Relaxed structures from a DFT study of EtOH adsorbed on Ge(111), with one Cl on each top Ge atom

They can include metastable forms and reference structures, such as a clean host or a free molecule. Learned potentials proposed many of the starting structures, and made any amorphous part.

A slab (C2Cl9Ge54H15O), relaxed in r2SCAN+rVV10 with the first 27 atoms held:
81
Lattice="11.9997 0 0 -5.9999 10.3921 0 0 0 32" pbc="T T F"
H 0 0 5
H 4 0 5
H 8 0 5
H -2 3.464 5
H 2 3.464 5
H 6 3.464 5
H -4 6.928 5
H 0 6.928 5
H 4 6.928 5
Ge 0 0 6.541
Ge 4 0 6.541
Ge 8 0 6.541
Ge -2 3.464 6.541
Ge 2 3.464 6.541
Ge 6 3.464 6.541
Ge -4 6.928 6.541
Ge 0 6.928 6.541
Ge 4 6.928 6.541
Ge 0 2.309 7.357
Ge 4 2.309 7.357
Ge 8 2.309 7.357
Ge -2 5.773 7.357
Ge 2 5.773 7.357
Ge 6 5.773 7.357
Ge -4 9.237 7.357
Ge 0 9.237 7.357
Ge 4 9.237 7.357
Ge 0.003 2.307 9.793
Ge 4.003 2.307 9.793
Ge 8.003 2.307 9.793
Ge -1.997 5.772 9.793
Ge 2.003 5.771 9.793
Ge 6.003 5.772 9.793
Ge -3.996 9.235 9.793
Ge 0.002 9.233 9.793
Ge 4.003 9.236 9.793
Ge 6.004 1.15 10.611
Ge 2.005 1.151 10.613
Ge 10.004 1.152 10.614
Ge 0.005 4.616 10.614
Ge 4.006 4.615 10.612
Ge 8.005 4.616 10.612
Ge -1.996 8.079 10.619
Ge 2.005 8.08 10.614
Ge 6.005 8.081 10.612
Ge 2.004 1.15 13.061
Ge 6.005 1.149 13.059
Ge 10.006 1.151 13.063
Ge 0.004 4.617 13.062
Ge 4.003 4.62 13.06
Ge 8.009 4.619 13.06
Ge -1.996 8.08 13.07
Ge 2.004 8.081 13.062
Ge 6.004 8.08 13.059
Ge -1.993 3.46 13.841
Ge 2.006 3.459 13.832
Ge 6.008 3.461 13.824
Ge -3.998 6.925 13.846
Ge 0.008 6.924 13.843
Ge 4.006 6.928 13.839
Ge -5.993 10.387 13.841
Ge -1.994 10.391 13.843
Ge 2.007 10.389 13.841
Cl 4.011 0.006 15.998
Cl 6.039 3.42 15.989
Cl -1.988 3.459 15.994
Cl 2.023 3.457 15.988
Cl 0.023 6.916 15.998
Cl 4.04 6.912 15.992
Cl 7.988 6.908 15.999
Cl -5.986 10.381 15.994
Cl 2.013 10.379 15.994
H 5.204 5.128 17.824
H 4.078 2.907 18.193
H 2.922 5.143 18.297
O 4.939 5.469 18.685
C 3.695 4.865 19.026
C 3.792 3.357 19.147
H 2.83 2.93 19.44
H 4.538 3.081 19.894
H 3.414 5.309 19.983

A slab (C2Cl9Ge54H15O), relaxed in r2SCAN+rVV10 with the first 27 atoms held:
81
Lattice="11.9997 0 0 -5.9999 10.3921 0 0 0 32" pbc="T T F"
H 0 0 5
H 4 0 5
H 8 0 5
H -2 3.464 5
H 2 3.464 5
H 6 3.464 5
H -4 6.928 5
H 0 6.928 5
H 4 6.928 5
Ge 0 0 6.541
Ge 4 0 6.541
Ge 8 0 6.541
Ge -2 3.464 6.541
Ge 2 3.464 6.541
Ge 6 3.464 6.541
Ge -4 6.928 6.541
Ge 0 6.928 6.541
Ge 4 6.928 6.541
Ge 0 2.309 7.357
Ge 4 2.309 7.357
Ge 8 2.309 7.357
Ge -2 5.773 7.357
Ge 2 5.773 7.357
Ge 6 5.773 7.357
Ge -4 9.237 7.357
Ge 0 9.237 7.357
Ge 4 9.237 7.357
Ge 0.004 2.309 9.793
Ge 4.002 2.306 9.793
Ge 8.003 2.308 9.793
Ge -1.997 5.771 9.794
Ge 2.003 5.771 9.793
Ge 6.003 5.771 9.793
Ge -3.996 9.236 9.794
Ge 0.003 9.236 9.793
Ge 4.003 9.236 9.793
Ge 2.004 1.151 10.616
Ge 6.004 1.152 10.614
Ge 10.006 1.153 10.611
Ge 0.005 4.617 10.616
Ge 4.004 4.615 10.612
Ge 8.005 4.616 10.615
Ge -1.995 8.08 10.616
Ge 2.005 8.08 10.613
Ge 6.004 8.08 10.613
Ge 2.004 1.151 13.066
Ge 6.002 1.153 13.062
Ge 10.002 1.153 13.058
Ge 0.004 4.615 13.065
Ge 4.005 4.612 13.06
Ge 8.006 4.615 13.064
Ge -1.994 8.08 13.065
Ge 2.003 8.083 13.061
Ge 6.009 8.081 13.062
Ge 8.005 0 13.837
Ge -1.993 3.459 13.844
Ge 2.006 3.46 13.842
Ge 6.007 3.461 13.841
Ge -3.992 6.923 13.843
Ge 0.008 6.924 13.842
Ge 4.007 6.923 13.827
Ge -5.997 10.389 13.84
Ge -1.994 10.388 13.843
Cl -1.986 3.451 15.996
Cl 2.012 3.457 15.996
Cl 6.012 3.454 15.995
Cl -3.993 6.925 15.997
Cl 0.025 6.93 15.997
Cl 4.015 6.891 15.99
Cl -5.992 10.386 15.998
Cl -1.981 10.385 15.997
Cl 2.055 10.39 15.988
H 4.138 9.08 17.591
H 2.081 8.243 18.147
O 3.809 9.361 18.451
C 2.862 8.397 18.904
H 3.353 7.429 19.076
H 1.753 9.866 20.012
C 2.256 8.913 20.186
H 1.528 8.202 20.578
H 3.031 9.068 20.937

A slab (C2Cl9Ge54H15O), relaxed in r2SCAN+rVV10 with the first 27 atoms held:
81
Lattice="11.9997 0 0 -5.9999 10.3921 0 0 0 32" pbc="T T F"
H 0 0 5
H 4 0 5
H 8 0 5
H -2 3.464 5
H 2 3.464 5
H 6 3.464 5
H -4 6.928 5
H 0 6.928 5
H 4 6.928 5
Ge 0 0 6.541
Ge 4 0 6.541
Ge 8 0 6.541
Ge -2 3.464 6.541
Ge 2 3.464 6.541
Ge 6 3.464 6.541
Ge -4 6.928 6.541
Ge 0 6.928 6.541
Ge 4 6.928 6.541
Ge 0 2.309 7.357
Ge 4 2.309 7.357
Ge 8 2.309 7.357
Ge -2 5.773 7.357
Ge 2 5.773 7.357
Ge 6 5.773 7.357
Ge -4 9.237 7.357
Ge 0 9.237 7.357
Ge 4 9.237 7.357
Ge 0.004 2.308 9.793
Ge 4.002 2.306 9.793
Ge 8.003 2.308 9.793
Ge -1.997 5.771 9.794
Ge 2.003 5.771 9.793
Ge 6.003 5.771 9.793
Ge -3.997 9.235 9.794
Ge 0.002 9.236 9.793
Ge 4.003 9.236 9.793
Ge 2.004 1.151 10.617
Ge 6.004 1.152 10.614
Ge 10.006 1.153 10.612
Ge 0.005 4.617 10.616
Ge 4.004 4.615 10.612
Ge 8.005 4.616 10.616
Ge -1.995 8.079 10.616
Ge 2.005 8.08 10.612
Ge 6.004 8.08 10.613
Ge 2.004 1.151 13.067
Ge 6.002 1.153 13.062
Ge 10.004 1.153 13.059
Ge 0.005 4.615 13.065
Ge 4.005 4.612 13.059
Ge 8.006 4.615 13.064
Ge -1.994 8.079 13.066
Ge 2.003 8.082 13.06
Ge 6.008 8.081 13.062
Ge 8.005 -0.001 13.835
Ge -1.993 3.459 13.844
Ge 2.006 3.46 13.843
Ge 6.007 3.46 13.842
Ge -3.993 6.923 13.843
Ge 0.008 6.924 13.842
Ge 4.007 6.923 13.826
Ge -5.997 10.388 13.843
Ge -1.993 10.388 13.844
Cl -1.986 3.452 15.996
Cl 2.012 3.457 15.997
Cl 6.011 3.455 15.995
Cl -3.994 6.925 15.997
Cl 0.027 6.93 15.998
Cl 4.011 6.89 15.989
Cl -1.983 10.384 15.998
Cl 2.045 10.39 15.988
Cl 6.001 10.38 16
H 4.067 9.074 17.568
H 2.014 8.28 18.236
O 3.808 9.31 18.464
C 2.869 8.34 18.923
H 3.334 7.345 18.962
C 2.411 8.755 20.3
H 1.938 9.737 20.264
H 1.693 8.036 20.697
H 3.261 8.81 20.982

A slab (C2Cl9Ge54H15O), relaxed in r2SCAN+rVV10 with the first 27 atoms held:
81
Lattice="11.9997 0 0 -5.9999 10.3921 0 0 0 32" pbc="T T F"
H 0 0 5
H 4 0 5
H 8 0 5
H -2 3.464 5
H 2 3.464 5
H 6 3.464 5
H -4 6.928 5
H 0 6.928 5
H 4 6.928 5
Ge 0 0 6.541
Ge 4 0 6.541
Ge 8 0 6.541
Ge -2 3.464 6.541
Ge 2 3.464 6.541
Ge 6 3.464 6.541
Ge -4 6.928 6.541
Ge 0 6.928 6.541
Ge 4 6.928 6.541
Ge 0 2.309 7.357
Ge 4 2.309 7.357
Ge 8 2.309 7.357
Ge -2 5.773 7.357
Ge 2 5.773 7.357
Ge 6 5.773 7.357
Ge -4 9.237 7.357
Ge 0 9.237 7.357
Ge 4 9.237 7.357
Ge 0.003 2.308 9.794
Ge 4.003 2.306 9.794
Ge 8.002 2.307 9.794
Ge -1.998 5.772 9.793
Ge 2.003 5.771 9.793
Ge 6.003 5.771 9.793
Ge -3.997 9.237 9.793
Ge 0.003 9.236 9.793
Ge 4.003 9.236 9.793
Ge 2.004 1.153 10.617
Ge 6.005 1.151 10.616
Ge 10.004 1.152 10.616
Ge 0.004 4.616 10.614
Ge 4.005 4.615 10.613
Ge 8.004 4.615 10.615
Ge -1.997 8.081 10.612
Ge 2.006 8.08 10.612
Ge 6.005 8.081 10.612
Ge 6.004 1.15 13.065
Ge 10.004 1.149 13.065
Ge 2.006 1.151 13.067
Ge 0.003 4.613 13.062
Ge 4.005 4.612 13.061
Ge 8.005 4.615 13.063
Ge -1.997 8.08 13.059
Ge 1.999 8.077 13.059
Ge 6.008 8.081 13.06
Ge -1.994 3.458 13.842
Ge 2.005 3.462 13.842
Ge 6.007 3.459 13.842
Ge -3.993 6.923 13.841
Ge 0.001 6.921 13.837
Ge 4.006 6.925 13.826
Ge -5.994 10.388 13.843
Ge -1.993 10.386 13.846
Ge 2.006 10.384 13.842
Cl -1.985 3.461 15.996
Cl 2.01 3.475 15.998
Cl 6.011 3.456 15.996
Cl -3.984 6.923 15.994
Cl 4.037 6.911 15.989
Cl 0.024 6.96 15.988
Cl -5.994 10.382 15.997
Cl -1.985 10.382 15.998
Cl 2.01 10.38 16
H 2.193 8.106 17.598
H 1.935 5.895 18.14
O 1.78 7.947 18.453
C 2.167 6.651 18.903
H 3.25 6.617 19.085
H 0.336 6.378 19.991
C 1.411 6.361 20.176
H 1.681 5.379 20.566
H 1.64 7.111 20.934
